Relaxed structures from a DFT study of these cases:
- an O vacancy with added 2 H near the interface of amorphous SiO2 on amorphous InGaZnO4 (model 2)
- an O vacancy near the interface of amorphous SiO2 on amorphous InGaZnO4 (model 2)

They can include metastable forms and reference structures, such as a clean host or a free molecule. Learned potentials proposed many of the starting structures, and made any amorphous part.

A periodic cell (Ga20In20O149Si35Zn20, charge +2), relaxed in r2SCAN:
244
Lattice="11 0 0 0 11 0 0 0 26.7144" pbc="T T T"
In 8.382 5.934 0.132
O 7.083 1.467 0.243
Zn 9.057 1.2 0.278
O 7.232 4.039 0.559
Zn 10.639 3.643 0.674
O 6.669 7.068 0.721
Ga 2.474 10.567 1.028
O 9.746 10.55 0.993
O 6.669 9.614 1.068
Zn 2.576 7.564 1.165
O 9.672 7.768 1.153
Zn 6.019 0.439 1.473
O 3.922 6.319 1.689
O 1.372 9.181 1.724
O 4.171 0.011 1.765
Zn 2.286 2.571 1.764
O 9.533 2.458 1.867
O 0.991 4.112 2.04
O 1.57 0.861 2.121
O 9.048 5.361 2.115
In 8.463 9.225 2.229
Zn 10.651 6.577 2.336
Zn 10.531 0.73 2.473
In 7.853 3.463 2.607
In 5.693 6.699 2.583
O 3.553 3.38 2.88
O 1.43 6.859 2.895
O 6.521 1.896 3.192
In 2.805 5.278 3.17
Ga 4.463 10.243 3.439
O 7.453 7.657 3.453
O 8.871 10.808 3.529
O 6.714 5.077 3.637
Ga 1.575 8.598 3.596
O 3.462 8.742 3.711
In 0.007 3.611 3.803
O 6.27 10.209 3.776
Ga 8.46 6.001 3.867
Zn 4.752 2.393 3.985
Zn 1.873 0.824 4.274
O 0.127 1.637 4.253
Ga 7.292 0.662 4.439
O 9.095 4.095 4.424
O 4.407 6.271 4.42
O 10.04 6.762 4.43
O 3.809 0.633 4.472
O 0.867 10.008 4.587
Zn 10.024 0.096 5.141
O 1.518 4.646 5.058
Zn 6.843 8.696 5.109
Ga 5.694 5.154 5.33
Ga 3.669 7.712 5.466
O 1.751 7.776 5.538
O 8.578 1.384 5.61
O 4.542 3.637 5.551
O 4.986 9.01 5.968
Ga 2.74 3.614 6.105
In 0.222 6.341 6.124
O 6.633 6.752 6.123
O 8.263 9.597 6.107
O 6.136 0.984 6.202
O 2.329 1.798 6.253
In 8.999 3.268 6.43
O 6.998 4.246 6.427
Ga 1.056 9.476 6.443
In 4.267 0.07 6.493
O 10.947 10.972 6.903
O 3.953 6.674 7.055
O 9.52 5.333 7.152
Zn 7.841 0.403 7.271
Zn 6.129 2.689 7.264
Ga 7.699 5.821 7.34
O 2.655 9.879 7.259
Ga 0.855 1.49 7.384
O 10.869 3.041 7.396
O 10.844 8.312 7.438
Zn 5.537 7.765 7.492
Ga 9.034 8.848 7.566
O 2.823 4.083 7.872
O 8.022 2.269 8.134
O 1.067 6.092 8.194
Ga 2.966 5.902 8.372
O 8.174 7.436 8.392
O 4.426 0.59 8.581
Zn 10.965 4.514 8.672
Zn 3.353 2.462 8.826
O 8.377 10.146 8.78
O 1.664 1.424 9.037
O 5.441 3.031 9.031
O 7.162 5.276 9.089
O 5.398 8.72 9.084
Ga 0.652 7.8 9.225
In 3.511 9.702 9.167
O 2.575 7.729 9.613
Ga 8.592 2.675 9.821
Ga 8.706 6.166 9.834
Ga 5.651 4.622 9.937
O 4.091 5.647 9.879
O 0.516 9.558 10.01
Zn 9.867 10.586 9.992
O 9.982 1.514 10.096
O 9.472 4.37 10.178
O 10.32 7.061 10.248
In 7.091 8.966 10.223
In 5.285 1.299 10.427
Ga 0.708 2.018 10.462
O 3.672 2.58 10.803
O 1.071 3.829 10.823
O 3.484 10.563 11.079
O 7.398 2.079 11.159
Ga 3.639 7.067 11.154
O 7.887 7.142 11.206
O 6.107 10.577 11.345
O 8.755 9.766 11.52
Ga 2.799 3.931 11.588
In 1.543 10.117 11.746
O 5.972 4.686 11.772
O 5.256 7.765 11.885
O 0.868 1.095 12.015
Zn 10.604 4.612 11.956
In 9.676 7.941 12.246
O 2.96 5.677 12.285
O 2.659 8.306 12.394
In 7.671 0.339 12.498
Zn 6.975 3.331 12.708
In 4.474 9.58 12.68
In 6.706 6.385 12.762
O 10.774 6.277 12.872
Zn 1.5 6.917 13.179
O 2.83 3.307 13.344
O 0.142 9.227 13.252
O 6.242 1.779 13.574
O 10.487 3.27 13.595
O 8.181 4.531 13.673
In 1.267 1.957 13.833
O 8.182 7.552 13.88
O 2.156 10.792 13.902
O 5.519 10.412 14.213
O 8.623 0.285 14.297
In 3.555 4.949 14.283
O 5.369 6.092 14.429
Si 0.975 9.885 14.498
Si 9.359 3.885 14.607
Si 5.616 0.904 14.794
O 2.219 6.336 15.074
O 4.014 8.205 15.332
O 0.002 10.895 15.347
O 4.216 1.471 15.389
Si 8.124 7.856 15.466
O 1.397 8.748 15.542
Si 9.421 10.631 15.466
O 8.623 2.752 15.576
Si 5.265 7.216 15.629
O 1.764 2.542 15.706
O 10.085 4.827 15.741
O 6.561 8.119 15.817
O 9.049 9.131 15.844
Si 2.554 7.705 15.882
O 6.622 0.997 16.101
Si 3.23 2.379 16.269
O 4.003 3.913 16.283
O 8.55 6.712 16.504
Si 7.923 1.76 16.599
O 4.883 6.32 16.921
O 9.104 0.518 16.969
Si 9.589 5.618 17.058
Si 4.807 4.801 17.434
O 2.663 7.646 17.471
O 6.311 4.31 17.614
O 3.08 1.888 17.81
O 0.403 1.35 17.947
O 10.747 6.316 17.958
O 7.734 2.317 18.088
O 8.838 4.678 18.142
Si 10.12 0.515 18.398
Si 7.536 3.853 18.561
Si 1.74 1.89 18.722
O 4.032 4.669 18.822
O 10.438 9.981 18.787
Si 2.797 7.92 19.034
O 1.439 3.359 19.288
O 2.99 9.488 19.39
Si 0.034 6.606 19.532
O 9.413 1.182 19.694
O 1.461 7.321 19.669
O 3.983 7.105 19.752
O 1.982 0.886 19.957
O 7.269 3.97 20.139
Si 3.966 5.548 20.191
O 10.067 7.756 20.171
Si 10.492 9.308 20.307
O 0.069 5.253 20.422
Si 2.304 10.424 20.517
Si 1.291 4.205 20.663
O 2.656 5.028 20.965
O 0.933 9.692 20.974
O 5.266 5.387 21.096
Si 9.159 0.675 21.224
O 9.407 10.074 21.23
Si 6.579 4.56 21.489
O 7.591 0.809 21.672
O 3.335 10.712 21.748
O 1.051 3.177 21.871
O 10.091 1.471 22.245
O 6.033 3.265 22.322
O 7.557 5.515 22.309
O 5.795 9.785 22.333
Si 6.885 10.906 22.792
Si 4.415 10.463 22.873
Si 0.168 2.426 22.992
O 5.484 0.885 23.321
O 8.188 7.964 23.31
O 9.804 6.035 23.588
Si 8.208 6.34 23.564
Si 5.539 2.594 23.67
O 10.393 3.53 23.855
O 7.9 10.47 23.934
O 1.103 1.541 23.99
O 4.061 2.978 24.192
O 3.748 9.868 24.173
O 1.195 5.447 24.319
Si 8.675 9.059 24.414
Si 10.636 5.006 24.486
O 3.234 7.298 24.705
O 10.221 9.258 24.745
O 6.643 2.831 24.812
O 7.555 5.91 24.949
Si 3.897 8.665 25.295
Si 2.201 6.192 25.355
O 5.496 8.534 25.479
Si 1.091 1.405 25.622
Si 3.579 3.39 25.716
O 8.026 8.631 25.84
O 3.147 4.925 25.862
O 10.159 4.974 26.052
O 10.72 1.995 26.224
O 2.332 2.424 26.204
O 1.442 10.925 26.162
Si 6.467 2.894 26.446
O 1.341 6.973 26.477
Si 6.625 8.477 26.62
O 4.84 2.99 26.674
O 3.297 9.092 26.708
In 10.941 9.067 26.696

A periodic cell (Ga20In20O149Si35Zn20, charge -2), relaxed in r2SCAN:
244
Lattice="11 0 0 0 11 0 0 0 26.7144" pbc="T T T"
O 7.067 1.421 0.149
In 8.378 5.865 0.123
In 0.014 8.986 0.067
O 3.433 9.081 0.058
Zn 9.066 1.145 0.221
O 7.307 3.956 0.465
Zn 10.645 3.604 0.671
O 6.686 6.978 0.794
O 9.79 10.521 0.971
O 6.749 9.571 1.062
Ga 2.557 10.568 1.06
Zn 2.646 7.581 1.216
O 9.743 7.75 1.273
Zn 6.084 0.409 1.458
O 3.945 6.298 1.719
O 4.237 0.02 1.792
O 9.511 2.394 1.788
Zn 2.287 2.587 1.776
O 1.449 9.193 1.757
O 1.608 0.857 2.139
O 0.966 4.106 2.056
O 9.031 5.309 2.101
In 8.523 9.187 2.28
Zn 10.548 0.735 2.448
Zn 10.673 6.498 2.402
In 7.857 3.42 2.564
In 5.694 6.695 2.648
O 3.578 3.374 2.879
O 1.464 6.854 2.905
O 6.533 1.846 3.16
In 2.822 5.265 3.202
O 7.474 7.622 3.492
Ga 4.499 10.23 3.462
O 8.896 10.81 3.52
O 6.697 5.029 3.635
Ga 1.593 8.587 3.62
O 3.489 8.73 3.716
O 6.302 10.17 3.788
In 0.034 3.626 3.868
Ga 8.451 5.943 3.87
Zn 4.768 2.37 3.973
O 0.13 1.628 4.237
Zn 1.878 0.812 4.268
Ga 7.307 0.638 4.44
O 9.068 4.041 4.401
O 10.05 6.689 4.423
O 3.817 0.622 4.474
O 4.407 6.248 4.45
O 0.867 10.004 4.594
Zn 10.045 0.093 5.141
O 1.562 4.639 5.081
Zn 6.849 8.662 5.137
Ga 5.698 5.116 5.339
Ga 3.674 7.705 5.483
O 1.755 7.776 5.538
O 8.587 1.35 5.618
O 4.554 3.592 5.566
O 4.992 8.999 5.983
Ga 2.759 3.589 6.134
In 0.23 6.313 6.134
O 6.622 6.718 6.136
O 8.277 9.569 6.106
O 6.143 0.96 6.194
O 2.334 1.772 6.282
In 8.999 3.239 6.426
O 6.998 4.211 6.431
In 4.258 0.071 6.5
Ga 1.047 9.461 6.453
O 10.943 10.957 6.921
O 3.942 6.662 7.056
O 9.511 5.294 7.156
Zn 7.827 0.374 7.277
Zn 6.109 2.663 7.271
Ga 7.694 5.782 7.347
O 2.645 9.873 7.254
Ga 0.863 1.461 7.418
O 10.864 3.001 7.414
O 10.839 8.297 7.448
Zn 5.536 7.733 7.508
Ga 9.023 8.823 7.58
O 2.807 4.08 7.896
O 8.018 2.244 8.129
O 1.05 6.074 8.207
Ga 2.948 5.913 8.38
O 8.164 7.401 8.387
O 4.4 0.594 8.575
Zn 10.964 4.49 8.664
O 8.355 10.122 8.786
Zn 3.324 2.47 8.871
O 5.388 3.026 9.02
O 1.639 1.409 9.094
O 7.162 5.229 9.099
O 5.387 8.708 9.085
Ga 0.65 7.794 9.229
In 3.506 9.691 9.161
O 2.563 7.724 9.578
Ga 8.58 2.681 9.807
O 4.13 5.708 9.836
Ga 8.7 6.152 9.827
Ga 5.623 4.609 9.933
O 0.514 9.558 10.025
Zn 9.848 10.552 9.987
O 9.936 1.488 10.189
O 9.473 4.362 10.164
O 10.315 7.053 10.25
In 7.047 8.928 10.278
In 5.235 1.276 10.438
Ga 0.672 1.984 10.526
O 3.661 2.61 10.858
O 1.034 3.797 10.852
O 7.34 2.129 11.104
Ga 3.687 7.078 11.13
O 3.508 10.595 11.059
O 7.882 7.102 11.206
O 6.11 10.576 11.362
O 8.765 9.723 11.517
Ga 2.737 3.912 11.656
In 1.576 10.11 11.737
O 5.853 4.715 11.78
Zn 10.569 4.65 11.911
O 5.292 7.816 11.896
O 0.891 1.083 12.104
In 9.674 7.926 12.243
O 2.96 5.687 12.251
O 2.71 8.28 12.306
In 7.707 0.399 12.39
Zn 6.858 3.34 12.657
In 4.441 9.638 12.735
In 6.692 6.383 12.774
O 10.78 6.269 12.867
Zn 1.47 7.024 13.15
O 0.298 9.061 13.318
O 2.626 3.405 13.442
O 6.213 1.768 13.514
O 8.06 4.653 13.518
O 10.328 3.353 13.576
O 2.412 10.549 13.812
O 8.927 0.661 13.939
In 1.018 2.063 13.901
O 8.194 7.54 13.866
In 3.506 5.075 14.249
O 5.536 10.425 14.283
Si 9.166 3.999 14.527
O 5.325 6.204 14.456
Si 1.132 9.863 14.487
Si 5.622 0.949 14.787
O 0.16 0.057 15.052
O 2.197 6.493 15.072
Si 9.525 10.945 15.213
O 4.192 1.567 15.27
Si 8.214 8.056 15.391
O 9.021 9.439 15.437
O 8.313 2.99 15.481
O 9.887 4.957 15.637
O 4.056 8.236 15.628
Si 5.332 7.244 15.73
O 1.674 2.462 15.773
O 1.463 8.916 15.751
O 6.655 8.123 15.859
Si 2.542 7.761 16.028
O 6.597 1.112 16.097
Si 3.2 2.429 16.179
O 3.892 4.011 16.209
Si 7.979 1.822 16.541
O 8.931 7.162 16.53
O 9.183 0.749 16.571
Si 9.508 5.731 16.992
O 5.109 6.262 17.002
Si 4.685 4.779 17.453
O 2.544 7.494 17.611
O 3.238 1.968 17.725
O 5.982 3.952 17.852
O 8.391 4.99 17.908
O 10.797 5.973 17.944
O 7.944 2.393 18.06
O 0.835 0.809 18.453
Si 7.446 3.847 18.535
O 3.714 4.866 18.717
Si 2.087 1.801 18.837
O 10.188 9.656 18.944
Si 2.508 7.934 19.159
O 1.484 3.226 19.291
Si 8.83 8.727 19.325
O 2.798 9.503 19.387
Si 10.855 6.456 19.503
Si 10.9 10.986 19.504
O 1.085 7.47 19.741
O 9.5 7.282 19.825
O 3.64 7.151 19.995
O 9.745 0.98 20.117
O 2.895 1.089 20.053
O 7.364 3.961 20.146
Si 3.838 5.566 20.179
O 0.091 5.138 20.435
Si 2.512 10.602 20.555
Si 1.298 4.073 20.659
O 5.3 5.421 20.791
O 0.893 10.583 20.76
O 2.662 4.874 21.041
Si 6.529 4.579 21.405
Si 9.177 0.708 21.598
O 8.778 10.085 21.723
O 1.025 3.003 21.823
O 3.396 10.333 21.854
O 7.669 1.107 22.142
O 5.842 3.405 22.271
O 7.455 5.557 22.269
O 5.958 9.988 22.412
O 10.226 1.264 22.665
Si 7.454 10.53 22.654
Si 4.539 10.608 22.955
Si 0.323 2.349 23.114
O 4.869 1.16 23.251
O 8.205 7.876 23.393
O 9.763 5.892 23.523
Si 5.335 2.67 23.6
Si 8.175 6.245 23.559
O 10.608 3.516 23.935
O 1.377 1.581 24.073
O 4.002 3.373 24.238
O 7.943 10.303 24.183
O 1.2 5.61 24.323
O 3.974 9.907 24.278
Si 10.69 5.024 24.494
Si 8.752 8.907 24.544
O 6.513 2.775 24.717
O 3.267 7.352 24.741
O 10.31 9.057 24.824
O 7.545 5.764 24.934
Si 4.011 8.684 25.336
Si 2.193 6.306 25.4
O 5.593 8.396 25.519
Si 1.228 1.424 25.692
Si 3.582 3.547 25.794
O 8.133 8.367 25.95
O 3.035 5.037 26.038
O 10.213 4.999 26.058
O 10.8 1.953 26.215
O 1.587 10.942 26.194
O 2.39 2.502 26.306
Si 6.464 2.859 26.348
O 1.341 7.113 26.509
O 4.865 3.088 26.69
Si 6.689 8.376 26.681

A periodic cell (Ga20H2In20O149Si35Zn20, charge +4), relaxed in r2SCAN:
246
Lattice="11 0 0 0 11 0 0 0 26.7144" pbc="T T T"
O 3.31 9.08 0.029
In 10.954 9.051 0.04
O 7.038 1.45 0.198
In 8.345 5.951 0.151
Zn 9.027 1.199 0.293
O 7.228 4.04 0.519
Zn 10.593 3.655 0.684
O 6.595 7.067 0.69
O 6.636 9.636 1.04
O 9.715 10.536 0.967
O 9.633 7.755 1.145
Ga 2.459 10.585 1.06
Zn 2.546 7.546 1.199
Zn 6.021 0.471 1.55
O 3.897 6.297 1.676
O 1.362 9.184 1.728
O 4.153 0.023 1.768
O 9.48 2.447 1.836
Zn 2.236 2.573 1.835
O 0.942 4.113 2.046
O 1.521 0.864 2.112
O 9.011 5.359 2.107
In 8.427 9.233 2.239
Zn 10.61 6.579 2.371
Zn 10.491 0.74 2.49
In 7.835 3.47 2.621
In 5.654 6.697 2.595
O 3.554 3.398 2.855
O 1.407 6.864 2.883
O 6.497 1.893 3.169
In 2.788 5.284 3.193
O 7.425 7.659 3.432
Ga 4.442 10.242 3.445
O 8.858 10.822 3.513
O 6.689 5.078 3.634
Ga 1.557 8.592 3.622
O 3.447 8.734 3.691
O 6.262 10.224 3.739
In -0.001 3.631 3.845
Ga 8.425 6.001 3.881
Zn 4.723 2.398 3.988
O 0.102 1.647 4.247
Zn 1.844 0.83 4.32
O 9.07 4.099 4.418
O 4.391 6.276 4.415
O 10.018 6.758 4.419
O 3.79 0.636 4.469
Ga 7.268 0.674 4.453
O 0.846 10.015 4.59
O 1.515 4.659 5.058
Zn 6.835 8.702 5.106
Zn 9.999 0.089 5.151
Ga 5.672 5.158 5.341
O 4.518 3.643 5.541
Ga 3.659 7.719 5.468
O 1.738 7.778 5.526
O 8.57 1.396 5.601
O 4.982 9.018 5.943
Ga 2.726 3.618 6.118
In 0.199 6.358 6.137
O 6.632 6.758 6.106
O 8.267 9.604 6.087
O 6.132 0.988 6.183
O 2.303 1.803 6.241
In 8.987 3.277 6.437
O 6.979 4.249 6.428
In 4.264 0.074 6.489
Ga 1.043 9.488 6.45
O 10.934 10.979 6.909
O 3.959 6.671 7.04
O 9.507 5.341 7.136
O 2.655 9.873 7.242
Zn 7.845 0.411 7.274
Zn 6.126 2.688 7.273
Ga 7.687 5.825 7.338
Ga 0.84 1.498 7.392
O 10.864 3.054 7.39
O 10.837 8.315 7.432
Zn 5.535 7.775 7.483
Ga 9.024 8.849 7.556
O 2.813 4.087 7.88
O 8.019 2.269 8.13
O 1.069 6.099 8.187
Ga 2.972 5.91 8.367
O 8.164 7.44 8.383
O 4.421 0.603 8.565
Zn 10.991 4.51 8.682
Zn 3.349 2.468 8.838
O 8.381 10.148 8.772
O 1.661 1.424 9.038
O 5.437 3.032 9.037
O 7.172 5.267 9.089
O 5.402 8.744 9.065
Ga 0.662 7.802 9.221
In 3.507 9.713 9.155
O 2.585 7.734 9.596
Ga 8.599 2.684 9.813
Ga 8.714 6.165 9.821
Ga 5.657 4.624 9.939
O 4.114 5.664 9.86
O 0.537 9.555 10.018
Zn 9.888 10.581 9.969
O 9.978 1.51 10.102
O 9.485 4.372 10.169
O 10.327 7.062 10.236
In 7.096 8.962 10.213
In 5.284 1.294 10.419
Ga 0.707 2.005 10.469
O 3.674 2.578 10.816
O 1.071 3.817 10.82
O 7.401 2.097 11.149
Ga 3.661 7.081 11.128
O 3.503 10.585 11.063
O 7.899 7.145 11.192
O 6.138 10.586 11.343
O 8.793 9.767 11.513
Ga 2.795 3.932 11.585
O 5.957 4.695 11.787
In 1.569 10.112 11.755
Zn 10.611 4.613 11.944
O 5.281 7.783 11.855
O 0.865 1.075 12.022
In 9.694 7.939 12.224
O 2.959 5.694 12.25
O 2.703 8.318 12.381
In 7.73 0.365 12.456
In 4.516 9.61 12.647
Zn 6.959 3.33 12.704
In 6.706 6.404 12.742
O 10.778 6.271 12.864
Zn 1.491 6.962 13.135
O 0.221 9.152 13.314
O 2.82 3.342 13.358
O 6.317 1.746 13.588
O 10.488 3.244 13.583
O 8.168 4.499 13.703
In 1.281 1.958 13.823
O 8.195 7.553 13.852
O 2.207 10.787 13.9
In 3.571 5.015 14.223
O 5.489 10.399 14.244
O 8.627 0.238 14.291
O 5.371 6.16 14.435
Si 1.045 9.881 14.527
Si 9.358 3.839 14.594
Si 5.659 0.889 14.8
O 2.22 6.388 15.041
O 0.041 10.914 15.321
O 4.286 1.538 15.38
Si 8.153 7.866 15.429
Si 9.473 10.594 15.423
O 4.043 8.22 15.488
O 8.661 2.698 15.593
O 1.772 2.496 15.716
O 10.08 4.777 15.743
Si 5.323 7.249 15.666
O 1.467 8.83 15.675
O 6.607 8.18 15.804
O 9.139 9.091 15.826
Si 2.565 7.7 15.915
O 6.657 0.953 16.131
Si 3.263 2.425 16.223
O 3.976 3.991 16.239
O 8.538 6.702 16.467
Si 7.968 1.704 16.612
O 9.166 0.456 16.976
Si 9.528 5.578 17.014
O 5.076 6.324 16.978
Si 4.78 4.814 17.425
O 2.635 7.454 17.522
O 3.156 1.975 17.791
O 6.168 4.103 17.754
O 0.509 1.242 17.984
O 10.694 6.247 17.954
O 7.835 2.262 18.119
O 8.728 4.704 18.119
Si 10.208 0.403 18.343
Si 7.51 3.779 18.575
Si 1.82 1.917 18.686
O 3.875 4.812 18.749
O 10.542 9.863 18.713
Si 2.671 7.988 19.007
O 1.387 3.363 19.242
O 3.005 9.545 19.29
Si 10.902 6.586 19.5
O 1.088 7.808 19.511
O 9.513 0.993 19.701
O 2.194 1 19.974
O 3.567 7.106 19.994
Si 10.845 9.075 20.116
O 7.335 3.918 20.179
Si 3.885 5.528 20.191
O 9.932 7.69 20.235
O 0.252 5.35 20.445
Si 2.428 10.509 20.461
Si 1.323 4.134 20.657
O 5.309 5.461 20.912
O 1.027 9.853 20.968
O 2.741 4.804 21.059
Si 9.248 0.573 21.219
O 9.575 9.898 21.197
Si 6.569 4.609 21.425
O 7.655 0.606 21.628
H 9.081 9.225 21.711
O 3.545 10.656 21.661
O 0.945 3.09 21.804
O 10.068 1.36 22.311
O 5.971 3.343 22.292
O 7.486 5.616 22.269
O 5.9 9.705 22.563
H 6.212 8.811 22.85
Si 6.972 0.015 22.933
Si 0.133 2.405 23.012
Si 4.396 10.515 22.962
O 5.514 0.872 23.255
O 8.132 8.073 23.265
O 9.759 6.077 23.547
Si 8.172 6.381 23.541
Si 5.505 2.705 23.661
O 10.346 3.558 23.792
O 1.091 1.55 23.998
O 7.971 10.539 24.04
O 4.016 2.966 24.17
O 3.701 9.905 24.207
O 1.144 5.485 24.288
Si 10.589 5.03 24.46
Si 8.7 9.062 24.497
O 3.207 7.325 24.678
O 6.633 2.83 24.773
O 10.247 9.189 24.751
O 7.513 6 24.922
Si 2.162 6.213 25.333
Si 3.867 8.659 25.332
O 5.489 8.572 25.411
Si 1.073 1.41 25.645
Si 3.539 3.403 25.718
O 3.118 4.943 25.802
O 7.989 8.61 25.846
O 10.099 4.979 26.013
O 10.689 2.006 26.199
O 2.306 2.439 26.193
O 1.447 10.927 26.159
Si 6.453 2.89 26.436
O 1.322 7.003 26.457
O 4.827 3.017 26.628
Si 6.572 8.486 26.627

A periodic cell (Ga20H2In20O149Si35Zn20, charge +4), relaxed in r2SCAN:
246
Lattice="11 0 0 0 11 0 0 0 26.7144" pbc="T T T"
In 0.001 9.046 0.04
O 3.335 9.074 0.02
O 7.061 1.428 0.229
In 8.374 5.917 0.179
Zn 9.049 1.186 0.309
O 7.249 4.018 0.529
Zn 10.632 3.617 0.708
O 6.628 7.044 0.677
O 6.739 9.627 0.96
O 9.745 10.514 0.957
O 9.656 7.738 1.115
Ga 2.492 10.576 1.062
Zn 2.578 7.551 1.211
Zn 6.063 0.422 1.579
O 3.924 6.295 1.677
O 1.391 9.177 1.733
O 9.502 2.429 1.847
O 4.187 10.991 1.771
Zn 2.266 2.558 1.86
O 1.549 0.851 2.112
O 0.97 4.098 2.064
O 9.038 5.346 2.123
In 8.465 9.219 2.238
Zn 10.631 6.572 2.37
Zn 10.523 0.727 2.498
In 7.86 3.454 2.64
In 5.679 6.685 2.597
O 3.59 3.398 2.856
O 1.427 6.857 2.879
O 6.521 1.892 3.188
In 2.809 5.278 3.196
O 7.448 7.654 3.421
Ga 4.457 10.23 3.462
O 8.885 10.815 3.508
O 6.713 5.074 3.637
Ga 1.572 8.58 3.633
O 3.462 8.722 3.693
O 6.289 10.226 3.691
In 0.026 3.627 3.869
Ga 8.448 5.992 3.895
Zn 4.747 2.393 3.999
O 0.125 1.639 4.248
Zn 1.864 0.822 4.344
O 9.092 4.094 4.427
O 4.409 6.27 4.414
O 10.039 6.76 4.415
O 3.812 0.63 4.477
Ga 7.289 0.667 4.463
O 0.863 10.009 4.593
O 1.538 4.66 5.059
Zn 6.861 8.693 5.099
Zn 10.013 0.081 5.158
Ga 5.688 5.155 5.345
O 4.534 3.639 5.549
Ga 3.676 7.715 5.47
O 1.753 7.771 5.527
O 8.592 1.395 5.606
O 5.008 9.021 5.92
Ga 2.742 3.621 6.125
O 6.648 6.759 6.096
O 8.289 9.602 6.073
O 6.153 0.98 6.181
O 2.315 1.806 6.241
In 0.205 6.361 6.153
O 6.991 4.249 6.428
In 4.285 0.07 6.502
In 9.003 3.281 6.453
Ga 1.058 9.486 6.457
O 10.955 10.982 6.908
O 3.978 6.677 7.042
O 9.513 5.347 7.127
O 2.677 9.86 7.238
Zn 7.861 0.419 7.285
Zn 6.137 2.69 7.28
Ga 7.698 5.829 7.338
Ga 0.851 1.504 7.396
O 10.886 3.067 7.395
O 10.845 8.317 7.428
Zn 5.556 7.783 7.479
Ga 9.031 8.851 7.555
O 2.823 4.099 7.883
O 8.023 2.278 8.133
O 1.076 6.104 8.194
Ga 2.981 5.926 8.371
O 8.165 7.445 8.378
O 4.428 0.608 8.569
Zn 0.031 4.5 8.725
Zn 3.359 2.479 8.838
O 8.384 10.151 8.765
O 1.676 1.429 9.037
O 5.443 3.036 9.041
O 7.174 5.274 9.084
O 5.408 8.758 9.054
Ga 0.663 7.81 9.229
In 3.509 9.719 9.165
O 2.588 7.738 9.594
Ga 8.599 2.689 9.823
Ga 8.712 6.172 9.828
Ga 5.661 4.631 9.941
O 4.117 5.671 9.864
O 0.539 9.57 10.005
Zn 9.88 10.586 9.979
O 9.986 1.517 10.068
O 9.48 4.379 10.175
O 10.32 7.077 10.236
In 7.089 8.968 10.222
In 5.275 1.304 10.437
Ga 0.708 2.014 10.459
O 3.668 2.593 10.814
O 1.063 3.838 10.789
Ga 3.656 7.082 11.138
O 3.493 10.596 11.068
O 7.407 2.099 11.158
O 7.891 7.149 11.197
O 6.121 10.588 11.342
O 8.773 9.776 11.511
Ga 2.784 3.945 11.581
O 5.969 4.699 11.78
In 1.555 10.132 11.752
O 5.275 7.786 11.86
O 0.846 1.098 12.017
Zn 10.601 4.619 11.952
In 9.676 7.948 12.238
O 2.951 5.699 12.254
O 2.684 8.327 12.375
In 7.697 0.363 12.472
Zn 6.968 3.343 12.715
In 4.493 9.602 12.658
In 6.705 6.4 12.759
O 10.771 6.283 12.86
Zn 1.486 6.965 13.144
O 2.788 3.347 13.348
O 0.184 9.188 13.281
O 6.255 1.772 13.564
O 10.479 3.29 13.594
O 8.163 4.541 13.7
In 1.25 1.97 13.829
O 8.183 7.556 13.872
O 2.165 10.809 13.895
In 3.537 5.003 14.247
O 5.475 10.419 14.231
O 8.588 0.263 14.303
O 5.35 6.137 14.432
Si 0.998 9.9 14.511
Si 9.353 3.894 14.611
Si 5.608 0.914 14.783
O 2.197 6.391 15.041
O 10.998 10.923 15.317
O 4.224 1.532 15.373
O 4.014 8.23 15.407
Si 9.429 10.612 15.438
Si 8.125 7.864 15.453
O 8.64 2.737 15.575
Si 5.277 7.247 15.646
O 1.424 8.825 15.625
O 1.734 2.528 15.715
O 10.07 4.826 15.769
O 6.57 8.16 15.809
O 9.091 9.109 15.836
Si 2.543 7.723 15.894
O 6.607 0.999 16.103
Si 3.216 2.416 16.242
O 3.945 3.973 16.266
O 8.518 6.718 16.508
Si 7.926 1.738 16.575
O 9.103 0.487 16.963
O 4.959 6.34 16.955
Si 9.549 5.626 17.065
Si 4.794 4.812 17.408
O 2.631 7.544 17.49
O 6.258 4.205 17.584
O 3.086 1.934 17.797
O 0.41 1.309 17.951
O 10.68 6.333 18.007
O 7.778 2.284 18.082
O 8.779 4.702 18.156
Si 10.112 0.487 18.364
Si 7.507 3.814 18.516
Si 1.74 1.912 18.685
O 4.031 4.703 18.816
O 10.408 9.947 18.787
Si 2.748 7.91 19.026
O 1.391 3.37 19.266
O 2.954 9.491 19.352
Si 10.994 6.602 19.567
O 9.431 1.141 19.698
O 1.391 7.381 19.694
O 3.921 7.131 19.817
O 2.019 0.929 19.945
O 7.214 3.921 20.106
Si 3.935 5.555 20.184
O 10.033 7.75 20.282
Si 10.496 9.306 20.299
O 0.056 5.257 20.466
Si 2.286 10.451 20.456
Si 1.273 4.188 20.655
O 2.642 5.004 20.965
O 0.914 9.757 20.973
O 5.247 5.415 21.102
Si 9.191 0.663 21.218
O 9.382 10.039 21.259
Si 6.534 4.528 21.426
O 7.601 0.818 21.679
O 3.362 10.704 21.694
O 1.046 3.139 21.854
O 10.082 1.441 22.278
O 6.001 3.255 22.308
O 7.548 5.484 22.252
H 5.973 8.834 22.323
H 8.775 8.076 22.363
O 5.793 9.787 22.364
Si 6.914 0.021 22.851
Si 4.3 10.548 22.923
Si 0.187 2.403 22.998
O 8.257 7.947 23.185
O 5.456 0.848 23.274
O 9.793 6.001 23.586
Si 8.202 6.147 23.566
Si 5.505 2.661 23.684
O 10.409 3.523 23.844
O 7.873 10.429 23.948
O 1.115 1.513 23.993
O 4.026 2.975 24.19
O 3.717 9.868 24.187
O 1.19 5.471 24.315
Si 10.659 4.979 24.508
Si 8.735 9.098 24.474
O 3.246 7.297 24.688
O 10.266 9.255 24.725
O 6.637 2.783 24.794
O 7.494 5.903 24.93
Si 3.893 8.645 25.324
Si 2.203 6.204 25.36
O 5.51 8.552 25.401
Si 1.091 1.387 25.639
Si 3.555 3.39 25.743
O 7.997 8.471 25.718
O 3.137 4.931 25.854
O 10.136 4.961 26.048
O 10.712 1.982 26.209
O 2.319 2.419 26.195
O 1.466 10.903 26.161
Si 6.467 2.861 26.459
O 1.347 7.015 26.459
Si 6.611 8.449 26.589
O 4.841 2.992 26.651
